compound & system & functional & remark & q$_{Bader}$(ads) [e] & work function change upon adsorption, ΔΦ [eV] & harmonic ν$_{max}$ of the adsorbate [cm^-1] \\
\hline
NH$_2$ adsorbed on Mo(110) with an I precoverage of 6.2 nm⁻² & in-plane cell area 1.12 nm² & rev-vdW-DF2 & - & -0.50 & -0.10 & 3371 \\
atomic H adsorbed on Ru/Si-terminated CsCl-type RuSi(110) precovered with 12.3 Si per nm² & 0.97 nm² cell & rev-vdW-DF2 & - & -0.61 & -0.10 & 1899 \\
atomic H adsorbed on Si-terminated IrSi(011) (axes b < a < c) precovered with 12.7 F per nm² & in-plane cell area 1.57 nm² & rev-vdW-DF2 & the surface itself rearranges; the layer rearranges into a lower form than its reference; an adsorbed state may be short-lived; the layer has a lower arrangement that the search missed; the search may have missed a lower arrangement of the layer; may include a further rebuilding of the surface; the layer is metastable & -0.02 & -0.02 & 2139 \\
atomic I adsorbed on Si-terminated C54-TiSi2(111) precovered with 15.4 F per nm² & in-plane cell area 1.36 nm² & rev-vdW-DF2 & the surface itself rearranges; the layer rearranges into a lower form than its reference; the layer has a lower arrangement that the search missed; may include a further rebuilding of the surface & -0.35 & -0.19 & 151 \\